Computed values

When the gas-phase ion-pair formation e⁻ + ZnMe(NiPr2) → ZnMe⁻ + NiPr2⁺ (rearranged) + e⁻ is calculated with ωB97M-V//ωB97X-D3(BJ) (remark: not checked against measurements), the thermodynamic threshold energy at 0 K is 7.39 eV. We ran B2GP-PLYP-D3(BJ)//ωB97X-D3(BJ) on the gas-phase dissociative electron attachment e⁻ + GaH(NMe3) → GaH⁻ + NMe3 (remark: not checked against measurements) and found that its thermodynamic threshold energy at 0 K is 0.59 eV. When the gas-phase dissociative electron attachment e⁻ + CH3C≡CH → C2H + CH3⁻ (parent molecule: propyne) is calculated with B2GP-PLYP-D3(BJ)//ωB97X-D3(BJ) (remark: not checked against measurements), the thermodynamic threshold energy at 0 K is 5.53 eV. When the gas-phase dissociative electron attachment e⁻ + Ti(NMe2)(OH)3 → Ti(NMe2)(OH)2⁻ + OH is calculated with PBE0-D3(BJ)//ωB97X-D3(BJ) (remark: not checked against measurements; a ground state's spin is unsure), the thermodynamic threshold energy at 0 K is 4.50 eV. We ran PBE0-D3(BJ)//ωB97X-D3(BJ) on the gas-phase dissociative electron attachment e⁻ + SiH3(nPr) → SiH2(nPr) + H⁻ (remark: not checked against measurements) and found that its thermodynamic threshold energy at 0 K is 3.14 eV. When the YI⁻ + I dissociation channel of electron attachment to an isolated YI2 molecule is calculated with B2GP-PLYP-D3(BJ)//ωB97X-D3(BJ) (remark: not checked against measurements; includes a large, rough spin-orbit shift; spin-contaminated), the thermodynamic threshold energy at 0 K is 3.00 eV. We ran B2GP-PLYP-D3(BJ)//ωB97X-D3(BJ) on the gas-phase dissociative ionization e⁻ + OAc → CH3CO⁺ + O + 2 e⁻ (parent molecule: the neutral radical of the acetato ligand) (remark: not checked against measurements) and found that its thermodynamic threshold energy at 0 K is 11.24 eV. When the gas-phase dissociative electron attachment e⁻ + ZnMe(SiCl3) → ZnMe⁻ + SiCl3 is calculated with ωB97M-V//ωB97X-D3(BJ) (remark: not checked against measurements), the thermodynamic threshold energy at 0 K is 2.35 eV.